DFT results

crystal, symmetry, functional, result
Cd3Zn5Br16, #11, HSE06, computed electronic band gap 4.2 eV
Cd2SiTe2Se2, #5, r²SCAN+rVV10, mass per unit volume 5.42 g/cc; decomposition energy (negative if stable) 48 meV/atom; cohesive energy 3.02 eV per atom